Computed values

Within r²SCAN, LaTiRh2Al [I-4m2] is found to have a bulk modulus of 117 GPa.
triclinic C$_6$H$_5$NO$_5$S [P-1, triclinic] was studied in r²SCAN + SOC, where its valence spin splitting equals 0.00 meV, its valence spin splitting coefficient α equals 0.00 eV Å, its conduction spin splitting equals 0.00 meV and its conduction spin splitting coefficient α equals 0.00 eV Å.
W5Mo4 [C2/m] was studied in r²SCAN, where its interband ε2 (3 eV) equals 24 and its interband ε2 (5 eV) equals 26.
tetragonal Y$_2$Pt$_4$AlSi$_3$ [P-4m2, tetragonal] was studied in r²SCAN, where its elastic constant (C11) equals 230 GPa, its elastic constant (C12) equals 94.9 GPa, its elastic constant (C13) equals 145 GPa, its elastic constant (C33) equals 233 GPa, its elastic constant (C44) equals 68.4 GPa and its elastic constant (C66) equals 11.6 GPa.
Within r²SCAN+rVV10 shifted to the HSE06 gap, Rb6CaCl8 [R-3] is found to have a refractive index at long wavelengths of 1.58, an electronic permittivity of 2.51, a refractive index at 589 nm of 1.60, a birefringence at long wavelengths of 0.003, a birefringence at 589 nm of 0.003 and a Abbe number of 50.
Within HSE, Cs4RhO5 [I4] is found to have a calculated least direct gap of 2.16 eV.
rhombohedral GeSb$_2$Se$_4$ [R3m, rhombohedral] was studied in GW (G0W0 from HSE06), where its calculated band gap equals 0.49 eV.
Within r²SCAN, orthorhombic CaLaON [Pmma, orthorhombic] is found to have a calculated band gap of 1.65 eV.